1. polar orthorhombic ZrO2 (space group Pca2_1) with 3.12% of the cations replaced by Nb and 1.56% of the anions replaced by N, zero stress, one Zr31NbO63N SQS supercell, best unconstrained minimum-energy path found for switching 32 f.u.: r²SCAN (remark: not checked against measurements; its saddle is one of uniform reversal) polarization switching barrier 37.5 meV per formula unit
2. Ba-substituted polar orthorhombic HfO2 with Ba on 3.12% of cation sites and 1.56% of the O sites vacant to compensate it, (001)-oriented film at -3% epitaxial strain, biaxial, one Hf31BaO63 special quasirandom structure, uniform switching in which polar layers become spacers and vice versa: LDA (remark: not checked against measurements) polarization switching barrier 97.5 meV per formula unit, reaction energy of polarization switching, E_final − E_initial, without dopant rearrangement 43.9 meV per formula unit, half the switched polarization along c 60.6 μC cm⁻²